Computed values

According to B3LYP-D4/C-PCM with 12 explicit outer waters, [Mn(HO₂)(OH)(H₂O)₄] in aqueous solution (octahedral, sextet, ligand bound by 1 O, protonated at O; ligand, in any protonation state: peroxide) has an average distance between Mn and the ligand's coordinating O of 2.182 Å, a mean Mn–O(hydroxido) bond length of 2.121 Å, an average Mn–O_w bond distance of 2.272 Å, a no. of H-bonds donated to outer H₂O of 9 and a no. of H-bonds accepted from outer H₂O of 7.